DFT results

Compound & Case & Functional & Remark & Result \\
\hline
low-density amorphous InGaZnO₄ (4.75 g/cm³) & O atom (neighbours Zn at 1.86 Å (which has 3 O), Ga at 1.93 Å (4 O), Ga at 1.98 Å (5 O); 3.73 Å from the defect) at an O vacancy (charge +2; the missing O was bonded to 2 In and 1 Zn; nearest metals In at 2.5 Å, Zn at 2.6 Å, In at 2.7 Å, Ga at 3.3 Å and Ga at 3.6 Å), convolved with a 1 eV broadening function, energies calibrated on the observed peak of ZnO & LAK with a full core hole on r2SCAN geometries & not checked against measurements; a learned potential made the glass; the structure isn't a minimum in HSE06; includes a lasting rearrangement of the glass & O K-edge XANES peak height (absolute cross section, peak 1 of 2) 1.49 Mb; O K-edge XAS peak cross-section (peak 2 of 2) 0.48 Mb \\
amorphous In-Ga oxide (In:Ga = 1:5) & O atom (neighbours Ga at 1.89 Å (which has 4 O), Ga at 1.90 Å (4 O), Ga at 2.02 Å (4 O); 1.98 Å from the defect) at an O vacancy (charge 0; the missing O was bonded to 3 Ga; nearest metals Ga at 1.5 Å, Ga at 1.7 Å, Ga at 1.9 Å, Ga at 3.6 Å and Ga at 3.6 Å), 1 eV broadening, energy scale calibrated to ZnO's measured peak & LAK with a full core hole on r2SCAN geometries & not checked against measurements; a learned potential made the glass & O K-edge XANES peak height (absolute cross section, peak 1 of 5) 0.72 Mb; O K-edge XAS peak cross-section (peak 2 of 5) 0.71 Mb; O K-edge NEXAFS cross section at the 3rd of 5 maxima 0.73 Mb; σ_peak (O K-edge, peak 4 of 5) 0.70 Mb; σ_peak (O K-edge, peak 5 of 5) 0.73 Mb \\
amorphous oxide of Ga and Zn in the atomic ratio 1:2 & O atom (neighbours Ga at 1.89 Å (which has 4 O), Zn at 2.00 Å (4 O), Zn at 2.04 Å (3 O), Zn at 2.11 Å (5 O); 2.8 Å from the defect) at an O vacancy (charge +2; the missing O was bonded to 1 Ga and 3 Zn; nearest metals Zn at 2.1 Å, Zn at 2.3 Å, Zn at 2.5 Å, Ga at 3.1 Å and Zn at 3.3 Å), convolved with a 1 eV broadening function, energies calibrated on the observed peak of ZnO & LAK with a full core hole on r2SCAN geometries & not checked against measurements; a learned potential made the glass; includes a lasting rearrangement of the glass & O K-edge XANES peak height (absolute cross section, peak 1 of 3) 0.93 Mb; O K-edge XAS peak cross-section (peak 2 of 3) 0.88 Mb; O K-edge NEXAFS cross section at the 3rd of 3 maxima 0.52 Mb \\
amorphous oxide of Ga and Zn in the atomic ratio 5:1 & O atom (neighbours Ga at 1.87 Å (which has 4 O), Ga at 1.89 Å (4 O), Ga at 2.03 Å (5 O), Zn at 2.49 Å (5 O)), undefected host, quenched structure no. 8, broadening width 1 eV, energies corrected to reproduce the experimental peak in ZnO & r2SCAN with a full core hole & not checked against measurements; a learned potential made the glass & O K-edge XANES peak height (absolute cross section, peak 1 of 2) 1.19 Mb; O K-edge XAS peak cross-section (peak 2 of 2) 0.84 Mb \\
amorphous oxide of In and Ga in the atomic ratio 2:1 & mean spectrum of 8 random O atoms, undefected host, quenched structure no. 3, broadening width 1 eV, energies corrected to reproduce the experimental peak in ZnO & r2SCAN with a full core hole & not checked against measurements; a learned potential made the glass & O K-edge XANES peak height (absolute cross section, peak 1 of 2) 0.96 Mb; O K-edge XAS peak cross-section (peak 2 of 2) 0.73 Mb \\
amorphous mixed oxide of indium, gallium and zinc in the atomic proportions 3:2:1 & O atom (of a hydroxyl; neighbours Zn at 2.03 Å (which has 4 O), In at 2.23 Å (5 O), In at 2.24 Å (6 O); H at 0.969 Å; 0.97 Å from the defect) at interstitial H (charge +1; as a hydroxyl; nearest metals Zn at 2.3 Å, In at 2.4 Å, In at 2.6 Å, In at 2.7 Å and In at 3.5 Å), convolved with a 1 eV broadening function, energies calibrated on the observed peak of ZnO & r2SCAN with a full core hole & not checked against measurements; a learned potential made the glass & O K-edge XANES peak height (absolute cross section, peak 1 of 3) 1.05 Mb; O K-edge XAS peak cross-section (peak 2 of 3) 1.15 Mb; O K-edge NEXAFS cross section at the 3rd of 3 maxima 0.74 Mb \\
amorphous mixed oxide of indium, gallium and zinc in the atomic proportions 2:1:3 & O atom (neighbours In at 2.07 Å (which has 5 O), In at 2.16 Å (5 O), In at 2.21 Å (6 O), Zn at 2.37 Å (6 O)), undefected host, quenched structure no. 2, broadening width 1 eV, energies corrected to reproduce the experimental peak in ZnO & r2SCAN with half a core hole & not checked against measurements; a learned potential made the glass & O K-edge XANES peak height (absolute cross section, peak 1 of 3) 0.95 Mb; O K-edge XAS peak cross-section (peak 2 of 3) 1.17 Mb; O K-edge NEXAFS cross section at the 3rd of 3 maxima 0.82 Mb \\
amorphous oxide of In and Ga in the atomic ratio 1:2 & O atom (neighbours Ga at 1.91 Å (which has 5 O), Ga at 2.00 Å (5 O), In at 2.10 Å (5 O)), undefected host, quenched structure no. 3, broadening width 1 eV, energies corrected to reproduce the experimental peak in ZnO & r2SCAN with a full core hole & not checked against measurements; a learned potential made the glass & O K-edge XANES peak height (absolute cross section, peak 1 of 5) 0.89 Mb; O K-edge XAS peak cross-section (peak 2 of 5) 0.82 Mb; O K-edge NEXAFS cross section at the 3rd of 5 maxima 0.92 Mb; σ_peak (O K-edge, peak 4 of 5) 0.65 Mb; σ_peak (O K-edge, peak 5 of 5) 0.48 Mb \\